DFT results

PBEsol predicts that MnFe₂Pt₃Ni₆ intermetallic [Pmm2, orthorhombic] (under biaxial strain of +1.2% in the (100) plane) has a longest Fe bond length in the first coordination shell of 2.607 angstrom and a strain component in the direction normal to (100) of -1.408 %.
PBEsol predicts that Cr3Fe3GaBi [Pm] (-1.5% uniaxial strain along [100]) (remark: doubtful) has a longest Fe bond length in the first coordination shell of 3.063 angstrom and a ⟨ε_⊥⟩ of 0.772 %.
PBEsol predicts that iron cobalt arsenide (FeCoAs₂) [Pmn2₁, orthorhombic] (under biaxial strain of +2.4% in the (001) plane) has a longest Fe bond length in the first coordination shell of 2.857 angstrom and a strain component in the direction normal to (001) of -2.073 %.
PBEsol predicts that lanthanum iron aluminum oxide (La₃FeAl₂O₉) [Cmmm, orthorhombic] (under biaxial strain of +3% in the (001) plane) has a longest Fe bond length in the first coordination shell of 2.016 angstrom and a strain component in the direction normal to (001) of -1.034 %.